| compound | symmetry | functional | remark | top optical phonon [cm-1] |
|---|---|---|---|---|
| Cu₇Ni | Fm3̄m | EAM (force field) | without LO-TO splitting | 287 |